Simulation summary

| Formula | Space group | Functional | Bulk modulus B [GPa] |
|---|---|---|---|
| BiHgAs | P3m1 | r2SCAN+rVV10 | 29 |
| Nb6Ta3CuBa6K2O30 | P2/m | r²SCAN | 86 |
| CuGeAsS | Pca2_1 | r²SCAN | 75 |
| Sn2AuRh | Pmma | r²SCAN | 114 |